Calculated properties

Calculations on Al incorporated on the Ti sublattice (Al(Ti)) in O₉P₂Ti₂ (P-1, triclinic) (site 2i at 0.14 0.38 0.31) with HSE (remark: further charges may be stable) yield a donor level (0/+) above E_v of 0.40 eV, a donor level (0/+) below E_c of 4.40 eV, an acceptor level (-/0) above E_v of 1.09 eV and an acceptor level (-/0) below E_c of 3.71 eV.
With HSE, we obtain for Sn on In's site in RuIn3 (P42/mnm) (site 8j at 0.34 0.34 0.26) a donor level (0/+) above E_v of 0.56 eV and a donor level (0/+) below E_c of 0.00 eV.
With DD-RSH-CAM, we obtain for Zr on Ba's site in cubic BaZrO3 (Pm-3m) a double donor level (+/2+) above E_v of 4.58 eV, a double donor level (+/2+) below E_c of 1.24 eV, a donor level (0/+) above E_v of 5.27 eV, a donor level (0/+) below E_c of 0.54 eV, an acceptor level (-/0) above E_v of 5.32 eV and an acceptor level (-/0) below E_c of 0.49 eV.
Calculations on In incorporated on the Cd sublattice (In(Cd)) in CdN₈Na₄U₃ (R-3m, rhombohedral) with HSE (remark: further charges may be stable) yield a donor level (0/+) above E_v of 1.29 eV and a donor level (0/+) below E_c of 0.99 eV.
With HSE, we obtain for a vacancy of Hf next to interstitial H in HfZrO4 (Pc) (an ordered alloy) (remark: the host may rearrange around v_Hf–H_i(+2); a lower state of v_Hf–H_i(+2) may be missing; the host may rearrange around v_Hf–H_i(+1)) a double donor level (+/2+) above E_v of 0.67 eV and a double donor level (+/2+) below E_c of 4.91 eV.
With HSE, we obtain for a missing Ga atom (v(Ga)) in Ga₂P₄Sr₃ (C2/c, monoclinic) a transition level (+/3+) above E_v of 0.25 eV, a transition level (+/3+) below E_c of 1.52 eV, a transition level (3-/+) above E_v of 0.83 eV and a transition level (3-/+) below E_c of 0.95 eV.
Calculations on Al incorporated on the Ti sublattice (Al(Ti)) in ordered Hf₀.₅Ti₀.₅O₂ (I4₁/a, tetragonal) with r2SCAN with HSE06 band edges yield a donor level (0/+) above E_v of 0.79 eV, a donor level (0/+) below E_c of 4.17 eV, an acceptor level (-/0) above E_v of 0.82 eV and an acceptor level (-/0) below E_c of 4.14 eV.
Calculations on a complex of Hf incorporated on the In sublattice and a missing Ga atom (Hf(In)–v(Ga)) in GaInO₄Zn (P2/m, monoclinic) (an ordered alloy) with PBE0 (remark: Hf_In–v_Ga(+2) can rearrange into a lower defect; the host may rearrange around Hf_In–v_Ga(+2); the host may rearrange around Hf_In–v_Ga(+1); Hf_In–v_Ga can rearrange into a lower defect) yield a double donor level (+/2+) above E_v of 1.00 eV.
With HSE, we obtain for the H interstitial (Hᵢ) in ringwoodite (Mg₂O₄Si) a transition level (-/+) above E_v of 4.93 eV and a transition level (-/+) below E_c of 2.06 eV.
Calculations on a missing Sb atom (v(Sb)) in Ir₃MgSb₃Ta₂ (Cc, monoclinic) (site 4a at 0.24 0.08 0.76) with HSE yield a double acceptor level (2-/-) above E_v of 0.93 eV, a double acceptor level (2-/-) below E_c of 0.59 eV, a triple acceptor level (3-/2-) above E_v of 1.08 eV and a triple acceptor level (3-/2-) below E_c of 0.44 eV.
Calculations on F incorporated on the O sublattice (F(O)) in BaC₂CaO₆ (P2₁/m, monoclinic) (site 2e at 0.64 0.25 0.51) with r2SCAN with HSE06 band edges (remark: further charges may be stable) yield a transition level (-/+) above E_v of 3.41 eV and a transition level (-/+) below E_c of 3.32 eV.
Calculations on C on O's site in Te2O3F2 (P-1) (site 2i at 0.01 0.87 0.7) with HSE (remark: further charges may be stable) yield a transition level (2+/4+) above E_v of 1.64 eV, a transition level (2+/4+) below E_c of 3.02 eV, a transition level (2-/2+) above E_v of 2.75 eV and a transition level (2-/2+) below E_c of 1.91 eV.
Calculations on S on F's site in NdSF (P4/nmm) with DD-RSH-CAM (remark: 4f levels left out) yield a transition level (-/+) above E_v of 1.36 eV and a transition level (-/+) below E_c of 1.28 eV.
With r2SCAN with HSE06 band edges, we obtain for Ga on the Se site (Ga(Se)) in chalcopyrite AgGaSe₂ (I-42d, tetragonal) (remark: further charges may be stable) a transition level (+/3+) above E_v of 0.03 eV, a transition level (+/3+) below E_c of 1.37 eV, a donor level (0/+) above E_v of 0.81 eV, a donor level (0/+) below E_c of 0.59 eV, an acceptor level (-/0) above E_v of 1.12 eV and an acceptor level (-/0) below E_c of 0.27 eV.
With HSE, we obtain for interstitial H in Li2O2 (C2/m) (remark: further charges may be stable) a donor level (0/+) above E_v of 0.79 eV, a donor level (0/+) below E_c of 4.11 eV, an acceptor level (-/0) above E_v of 1.49 eV and an acceptor level (-/0) below E_c of 3.41 eV.
With HSE, we obtain for a complex of Cl incorporated on the O sublattice and Li incorporated on the Ga sublattice (Cl(O)–Li(Ga)) in monoclinic Ga₂O₃ (remark: the host may rearrange around Cl_O–Li_Ga(+2)) a double donor level (+/2+) above E_v of 0.65 eV and a double donor level (+/2+) below E_c of 3.54 eV.
Calculations on Zr on Hf's site next to interstitial O in HfO2 (Pca21) with HSE yield a transition level (2-/0) above E_v of 2.36 eV and a transition level (2-/0) below E_c of 3.72 eV.
With r²SCAN, we obtain for N on Ge's site next to Si on Ge's site in diamond-cubic Ge (Fd-3m) a donor level (0/+) above E_v of -0.12 eV and an acceptor level (-/0) above E_v of 0.14 eV.
With r2SCAN with HSE06 band edges, we obtain for interstitial H in LiTbSe2 (R-3m) (remark: 4f levels left out) a transition level (-/+) above E_v of 1.38 eV and a transition level (-/+) below E_c of 0.92 eV.
Calculations on a complex of the H interstitial and the H interstitial (Hᵢ–Hᵢ) in beta-CSi with HSE yield a transition level (0/2+) above E_v of 0.86 eV and a transition level (0/2+) below E_c of 1.37 eV.
With r2SCAN with HSE06 band edges, we obtain for a missing S atom (v(S)) in AsCdGaS (R3m, rhombohedral) a transition level (0/2+) above E_v of 0.31 eV and a transition level (0/2+) below E_c of 1.08 eV.
With r2SCAN with HSE06 band edges, we obtain for F on O's site in zircon-type ScAsO4 (I41/amd) a transition level (-/+) above E_v of 3.61 eV and a transition level (-/+) below E_c of 2.39 eV.
Calculations on Ho on Na's site in double perovskite Cs2NaErCl6 with r2SCAN+rVV10 with HSE06 band edges (remark: 4f levels left out) yield a double donor level (+/2+) above E_v of 4.96 eV, a double donor level (+/2+) below E_c of 1.76 eV, a donor level (0/+) above E_v of 5.73 eV, a donor level (0/+) below E_c of 0.99 eV, an acceptor level (-/0) above E_v of 6.24 eV and an acceptor level (-/0) below E_c of 0.47 eV.
With HSE, we obtain for the Li interstitial (Liᵢ) in Ca₂O₈Se₃ (P-1, triclinic) (remark: further charges may be stable) a donor level (0/+) above E_v of 2.89 eV and a donor level (0/+) below E_c of 2.04 eV.
With r2SCAN with HSE06 band edges, we obtain for the H interstitial (Hᵢ) in AlBaFO₄Sr₂ (I4/mcm, tetragonal) a transition level (-/+) above E_v of 4.07 eV and a transition level (-/+) below E_c of 2.04 eV.
With r2SCAN with HSE06 band edges, we obtain for a missing Ho atom (v(Ho)) in B₄HoMo (Pbam, orthorhombic) (remark: further charges may be stable; 4f levels left out) a triple acceptor level (3-/2-) above E_v of 0.48 eV and a triple acceptor level (3-/2-) below E_c of 0.03 eV.
With HSE, we obtain for a missing Zn atom (v(Zn)) in defect chalcopyrite Al₂Te₄Zn (remark: further charges may be stable) an acceptor level (-/0) above E_v of 0.49 eV, an acceptor level (-/0) below E_c of 1.96 eV, a double acceptor level (2-/-) above E_v of 0.84 eV and a double acceptor level (2-/-) below E_c of 1.60 eV.
With r2SCAN with HSE06 band edges, we obtain for N incorporated on the O sublattice (N(O)) in HfO₄Sn (Cmmm, orthorhombic) (site 4i at 0 0.31 0) (remark: further charges may be stable) an acceptor level (-/0) above E_v of 2.34 eV and an acceptor level (-/0) below E_c of 1.77 eV.
With HSE, we obtain for F incorporated on the Se sublattice (F(Se)) in argyrodite Cu₈Se₆Si (Pmn2₁, orthorhombic) (site 2a at 0 0.5 0.61) (remark: By its imaginary polar vibration the perfect crystal would distort at 0 K, and these numbers are for the undistorted form) a donor level (0/+) above E_v of 1.29 eV and a donor level (0/+) below E_c of 0.00 eV.
With HSE, we obtain for As on Se's site in rock-salt MgSe (Fm-3m) a transition level (+/3+) above E_v of 0.37 eV, a transition level (+/3+) below E_c of 2.29 eV, a donor level (0/+) above E_v of 0.60 eV, a donor level (0/+) below E_c of 2.06 eV, an acceptor level (-/0) above E_v of 0.89 eV and an acceptor level (-/0) below E_c of 1.77 eV.
Calculations on Mg on Si's site next to Ti on Si's site in β-Si3N4 (P63/m) with PBE0 (remark: the host may rearrange around Mg_Si–Ti_Si(+1)) yield a donor level (0/+) above E_v of 0.54 eV.
With HSE, we obtain for a missing Ti atom (v(Ti)) in double perovskite La₂MgO₆Ti a transition level (4-/2-) above E_v of 1.69 eV and a transition level (4-/2-) below E_c of 3.25 eV.